DFT results

Formula	Case	Functional	Remark	Result
diamond cubic Si	Sn_Si–S_Si center, charge 0, atom: Si with 3 Si at 2.33 to 2.34 Å and 1 S at 2.43 Å, 2.4 Å from the defect	r²SCAN ΔSCF	such values missed their lab check; one k-point can split like atoms by about 0.3 eV; the frozen core may make Si's shifts 10 to 20% too large; less sure, as charge may have moved towards the hole	Si 2p BE shift vs. pristine crystal 0.02 eV; final-state term of the Si 2p CLS (referenced to the defect-free bulk) -0.54 eV
Si(001) with an overlayer of SiO₂ (model 3)	Si atom (bonded to 1 O at 1.66 Å and 3 Si at 2.29 to 2.61 Å; 1.4 Å from the defect's centre; 0.9 Å into the Si from the interface) at an O vacancy (charge 0; 0.4 Å into the Si from the interface) in a stack	PBEsol ΔSCF on HSE06 geometries	atoms' shifts narrowly missed their lab check; one small model of the interface; the frozen core made Si's shifts 12% too large in test molecules	binding-energy shift of the Si 2p photoemission line from its mean position in the defect-free Si interior 0.77 eV; initial-state Si 2p CLS vs. the mean line of the defect-free Si interior 0.54 eV; final-state relaxation part of the Si 2p chemical shift vs. the average line inside defect-free silicon 0.23 eV